With PBEsol, we obtain for strontium nitride bromide in No. 166 an enthalpy of formation of -1.43 eV per atom.
Calculations on half-Heusler MgAuSn with PBEsol yield an enthalpy of formation of -0.48 eV per atom.
In the lab, ZnSe (F-43m) shows a formation enthalpy of -38 kcal/mol (298 K). With LDA, we obtain for zinc blende ZnSe in No. 216 an enthalpy of formation of -0.67 eV per atom.
Calculations on HgCdS2 in P3m1 with PBE yield an enthalpy of formation of -0.43 eV per atom.
Calculations on AlB2P2As in No. 119 with r2SCAN+D4 yield an enthalpy of formation of -0.26 eV per atom.
Calculations on TiAgAl2 in No. 119 with r²SCAN yield an enthalpy of formation of -0.16 eV per atom.
Calculations on LaSnPb2 in No. 123 with PBEsol yield an enthalpy of formation of -0.54 eV per atom.
Calculations on Nb2TaRu3 in No. 123 with vdW-DF-cx yield an enthalpy of formation of -0.23 eV per atom.